Relaxed structures from a DFT study of these cases:
- bulk wurtzite AlN; stress-free
- bulk CsCl-type RhAl; stress-free
- a shorted capacitor of wurtzite AlN (0001) between RhAl(110) electrodes; 8 cation planes thick, CsCl-type RhAl strained to fit the film, abrupt single-domain model

They can include metastable forms, forms that only their symmetry keeps from distorting, and reference structures, such as a clean host or a free molecule. Many lattices were held, and may come from another functional. Learned potentials proposed many of the starting structures, and made any amorphous part.

A periodic stack of film and electrode (110 Al, 79 N and 30 Rh atoms), relaxed in r2SCAN+rVV10 with its third lattice vector free:
219
Lattice="0 5.3705 0 -15.5034 0 0 0.5858 0.9854 30.4984" pbc="T T T"
Al -0.001 0.008 0.026
Al -10.873 2.62 0.006
Al -9.326 5.248 0.001
Al -6.219 5.212 0.021
N -7.761 2.555 1.849
N -4.624 2.589 1.849
N -1.555 2.628 1.783
N -13.986 2.627 1.865
N -10.882 2.598 1.897
N -6.231 5.249 1.906
N -12.406 5.294 1.857
N -9.319 5.274 1.892
N -3.094 5.253 1.858
N -0.012 5.305 1.885
Al -13.95 0.828 2.443
Al -4.658 0.782 2.422
Al -1.571 0.834 2.423
Al -9.307 3.474 2.447
Al -6.208 3.454 2.441
Al -10.865 0.807 2.466
Al -7.769 0.785 2.475
Al -12.422 3.51 2.457
Al -3.095 3.485 2.455
Al -0.025 3.511 2.452
N -13.962 0.815 4.342
N -4.657 0.798 4.329
N -1.564 0.823 4.326
N -9.306 3.482 4.35
N -6.206 3.47 4.342
N -3.104 3.486 4.346
N -0.021 3.498 4.344
N -10.864 0.803 4.361
N -7.762 0.797 4.364
N -12.419 3.498 4.353
Al -13.968 2.603 4.933
Al -10.864 2.597 4.933
Al -7.759 2.587 4.941
Al -4.657 2.584 4.93
Al -1.561 2.599 4.946
Al -12.417 5.286 4.941
Al -9.314 5.273 4.94
Al -6.205 5.268 4.923
Al -3.108 5.282 4.923
Al -0.015 5.293 4.922
N -13.969 2.6 6.829
N -10.865 2.599 6.832
N -7.759 2.596 6.836
N -4.657 2.593 6.828
N -1.56 2.597 6.836
N -12.418 5.285 6.836
N -9.312 5.279 6.836
N -6.205 5.278 6.825
N -3.108 5.282 6.822
N -0.014 5.286 6.822
Al -13.968 0.811 7.417
Al -10.863 0.807 7.415
Al -7.757 0.803 7.414
Al -4.658 0.804 7.417
Al -1.562 0.807 7.42
Al -12.417 3.492 7.416
Al -9.311 3.49 7.419
Al -6.206 3.49 7.417
Al -3.111 3.494 7.418
Al -0.012 3.498 7.419
N -13.966 0.812 9.314
N -10.861 0.808 9.312
N -7.756 0.81 9.313
N -4.656 0.811 9.317
N -1.561 0.811 9.317
N -12.416 3.494 9.312
N -9.309 3.495 9.316
N -6.205 3.496 9.315
N -3.109 3.499 9.317
N -0.01 3.498 9.316
Al -13.965 2.601 9.907
Al -10.863 2.601 9.892
Al -7.756 2.601 9.899
Al -4.656 2.602 9.906
Al -1.56 2.602 9.906
Al -12.415 5.285 9.895
Al -9.308 5.288 9.897
Al -6.207 5.286 9.903
Al -3.109 5.287 9.913
Al -0.011 5.287 9.907
N -13.967 2.6 11.807
N -10.862 2.603 11.784
N -7.754 2.607 11.797
N -4.656 2.609 11.803
N -1.561 2.601 11.802
N -12.414 5.284 11.788
N -9.307 5.293 11.795
N -6.206 5.293 11.799
N -3.107 5.29 11.814
N -0.011 5.287 11.801
Al -13.962 0.804 12.386
Al -10.867 0.814 12.368
Al -7.755 0.817 12.383
Al -4.66 0.821 12.393
Al -1.553 0.815 12.4
Al -12.41 3.495 12.378
Al -9.312 3.498 12.369
Al -6.205 3.506 12.388
Al -3.105 3.497 12.399
Al -0.016 3.5 12.393
N -13.954 0.796 14.281
N -10.871 0.812 14.256
N -7.754 0.825 14.286
N -4.662 0.831 14.29
N -1.545 0.816 14.301
N -12.402 3.485 14.274
N -9.314 3.502 14.26
N -6.204 3.517 14.287
N -3.1 3.499 14.3
N -0.02 3.502 14.291
Al -13.969 2.596 14.837
Al -9.324 5.296 14.825
Al -10.848 2.589 14.863
Al -7.761 2.627 14.851
Al -4.659 2.62 14.892
Al -1.555 2.598 14.91
Al -12.4 5.27 14.866
Al -6.202 5.302 14.889
Al -3.11 5.3 14.864
Al 0.003 5.287 14.903
N -13.978 2.585 16.709
N -9.333 5.316 16.707
N -3.134 5.309 16.743
N -10.829 2.575 16.767
N -7.782 2.64 16.751
N -1.557 2.584 16.836
N -4.666 2.652 16.796
N -12.387 5.222 16.773
N -6.22 5.321 16.806
N 0.029 5.293 16.819
Al -7.81 0.847 17.271
Al -12.422 3.393 17.32
Al -13.88 0.834 17.367
Al -1.573 0.753 17.433
Al -4.656 0.857 17.438
Al -6.239 3.515 17.444
Al -3.095 3.542 17.375
Al -9.318 3.564 17.369
Al -10.876 0.787 17.467
Al 0.015 3.489 17.461
Rh -12.433 1.535 19.751
Rh -2.009 5.043 19.825
Rh -9.634 5.067 19.756
Rh -4.47 1.473 19.91
Al -9.725 2.369 19.9
Al -1.931 2.363 19.905
Rh -7.039 3.215 19.879
Rh -14.941 3.277 19.918
Al -12.313 4.211 19.927
Al -4.565 4.197 19.948
Al -14.965 5.919 19.931
Al -7.016 5.913 19.944
Al -8.418 4.175 21.832
Al -11.018 5.968 21.757
Rh -8.428 1.482 21.903
Al -13.587 2.349 21.868
Al -5.796 2.37 21.887
Rh -11.009 3.266 21.882
Al -0.729 4.168 21.86
Rh -13.584 5.059 21.924
Al -3.224 5.945 21.894
Rh -0.684 1.453 21.96
Rh -3.242 3.274 21.962
Rh -5.828 5.066 21.985
Rh -12.285 1.457 23.891
Rh -4.519 1.479 23.942
Al -9.733 2.371 23.906
Rh -14.917 3.253 23.885
Rh -7.111 3.281 23.896
Al -12.283 4.139 23.904
Rh -9.76 5.069 23.851
Al -7.15 6.006 23.942
Al -1.966 2.342 23.994
Al -4.51 4.172 23.989
Rh -1.949 5.048 23.964
Al -14.89 5.904 23.952
Al -13.649 2.368 25.839
Al -8.461 4.196 25.798
Rh -8.499 1.497 25.915
Rh -11.02 3.248 25.929
Rh -3.236 3.253 25.949
Rh -13.546 4.974 25.902
Rh -5.845 5.176 25.941
Rh -0.638 1.358 26.019
Al -5.792 2.423 25.952
Al -0.768 4.106 26.038
Al -11.004 5.924 25.998
Al -3.188 5.853 26.068
Rh -7.193 3.393 27.671
Rh -12.596 1.585 27.811
Rh -14.936 3.156 27.831
Rh -4.332 1.648 27.914
Rh -9.44 4.881 27.864
Al -7.159 0.919 28.035
Al -9.964 2.138 28.032
Al -12.036 4.318 28.022
Al -14.803 5.607 27.963
Al -1.778 2.115 28.138
Al -4.917 4.419 28.128
Rh -2.487 4.542 28.444
N -7.176 1.67 29.847
N -14.889 4.621 29.769
N -10.235 1.835 29.904
N -0.995 1.825 29.91
N -5.606 4.408 29.933
N -11.846 4.49 29.907
N -13.369 1.843 29.95
N -8.742 4.459 29.972
N -4.104 1.71 30.064
Al -0.975 3.678 30.338
Al -7.189 3.508 30.431
Al -4.027 3.512 30.439
Al -11.815 6.302 30.441
Al -13.39 3.629 30.468
Al -2.531 6.197 30.451
